1. α′-Ag3In (Pm-3m), +3% uniaxial strain along [001]: MACE-MPA-0 (machine-learned potential) strain energy 1.755 meV atom⁻¹, uniaxial normal stress (compression negative) 1.042 GPa
2. tantalum pentoxide (Cmmm), under uniaxial strain of +1.5% in the [100] direction: PET-OMat-S (machine-learned potential) strain energy 2.396 meV atom⁻¹, uniaxial normal stress (compression negative) 3.639 GPa
3. ordered Ba₀.₅Sr₀.₅TiO₃ (P4/mmm), uniaxial strain ∥ [001]: +1%, transverse dimensions constant: rigid-ion Morse (force field) strain energy 0.881 meV atom⁻¹, uniaxial normal stress (compression negative) 2.243 GPa
4. tungsten triselenide (P4/mbm), ε_biax = -0.75% in the (001) plane: GFN1-xTB (tight binding) (remark: doubtful: it relaxed to a cell whose proportions differ from the given one's by over 8%) strain energy 0.171 meV atom⁻¹, mean in-plane stress (negative in compression) -0.105 GPa
5. aluminum tin tungsten oxide (Al₂SnWO₈) (Cm), sheared by +2.25% between the [100] and [010] axes: PBE strain energy 1.084 meV atom⁻¹, stress in shear 1.274 GPa
6. MgAl₂CGe (P3m1), under uniaxial strain of -2.4% in the [0001] direction: PET-OMat-S (machine-learned potential) strain energy 2.570 meV atom⁻¹, uniaxial normal stress (compression negative) -2.280 GPa
7. KHgSb (P63/mmc), -4.5% uniaxial strain along [1-100], other dimensions held: PBEsol strain energy 17.04 meV atom⁻¹, uniaxial normal stress (compression negative) -3.729 GPa
8. hexagonal La2O2S (P-3m1), +2.4% biaxial strain in the (10-10) plane: SevenNet-0 (machine-learned potential) strain energy 9.962 meV atom⁻¹, mean in-plane stress (negative in compression) 3.280 GPa
9. ordered YGaAl₀.₅In₀.₅N₃ (P1), +1.6% (001) biaxial strain, out-of-plane dimension fixed: PET-MAD-S 1.6+D3(BJ) (machine-learned potential) strain energy 7.884 meV atom⁻¹, mean in-plane stress (negative in compression) 5.587 GPa
10. hafnium titanium molybdenum nitride (HfTiMoN₃) (P3m1), -4.5% (11-20) biaxial strain, out-of-plane dimension fixed: PET-OMat-S (machine-learned potential) strain energy 86.47 meV atom⁻¹, mean in-plane stress (negative in compression) -33.18 GPa
11. Al₅C₃N (P6₃/mmc), under uniaxial strain of -2% in the [0001] direction: PET-MAD-S 1.6 (machine-learned potential) strain energy 4.550 meV atom⁻¹, uniaxial normal stress (compression negative) -6.540 GPa
12. potassium copper arsenide (K₂CuAs) (Cmcm), ε_biax = -1.5% in the (001) plane: PET-OMAD-S (machine-learned potential) strain energy 1.635 meV atom⁻¹, mean in-plane stress (negative in compression) -0.642 GPa
13. ordered W₀.₂₅Mo₀.₇₅S₁.₇₅Te₀.₂₅ (P3m1), ε_biax = -1% in the (0001) plane: MACE-MPA-0+D3(BJ) (machine-learned potential) strain energy 3.608 meV atom⁻¹, mean in-plane stress (negative in compression) -3.227 GPa
14. Al₂AsPO₈ (I-4), ε_biax = +2.4% in the (001) plane: PBEsol strain energy 1.419 meV atom⁻¹, mean in-plane stress (negative in compression) 0.816 GPa
15. ordered W₀.₅Mo₀.₅ (Ama2), under uniaxial strain of +2.4% in the [010] direction: PET-OMat-S (machine-learned potential) strain energy 6.995 meV atom⁻¹, uniaxial normal stress (compression negative) 5.763 GPa
16. NbGeSb (P4/nmm), under uniaxial strain of +1.5% in the [110] direction: SevenNet-0 (machine-learned potential) strain energy 2.488 meV atom⁻¹, uniaxial normal stress (compression negative) 2.709 GPa
17. B1 indium nitride, ε_biax = +0.75% in the (001) plane: GFN1-xTB (tight binding) strain energy 1.817 meV atom⁻¹, mean in-plane stress (negative in compression) 2.261 GPa
18. ordered SnS₀.₅Se₀.₂₅Te₀.₂₅ (C2/m), +1% (100) biaxial strain, out-of-plane dimension fixed: r²SCAN strain energy 1.808 meV atom⁻¹, mean in-plane stress (negative in compression) 1.116 GPa
19. Fe-Co compound Fe₅Co₃ (Cmmm), ε_biax = +1.5% in the (001) plane: MEAM (force field) strain energy 5.364 meV atom⁻¹, mean in-plane stress (negative in compression) 4.833 GPa
20. SnSi₄C (P3m1), ε_biax = -1.6% in the (0001) plane: r²SCAN (remark: doubtful) strain energy 4.760 meV atom⁻¹
21. orthorhombic tridymite (silica) (C222₁), ε_biax = +1.2% in the (001) plane: PET-MAD-S 1.6 (machine-learned potential) strain energy 0.718 meV atom⁻¹, mean in-plane stress (negative in compression) 0.706 GPa
22. zirconium tin carbide (ZrSn₃C₄) (P-43m), uniaxial strain ∥ [001]: +1.5%, transverse dimensions constant: PBEsol strain energy 2.130 meV atom⁻¹, uniaxial normal stress (compression negative) 2.843 GPa
23. ordered Ta₀.₅Nb₀.₅C (R-3m), under uniaxial strain of +2.25% in the [0001] direction: MACE-MPA-0 (machine-learned potential) strain energy 7.286 meV atom⁻¹, uniaxial normal stress (compression negative) 9.173 GPa
24. Ca₂SeSO₆ (Pmn2₁), +3.6% (001) biaxial strain, out-of-plane dimension fixed: PBE strain energy 12.19 meV atom⁻¹, mean in-plane stress (negative in compression) 3.616 GPa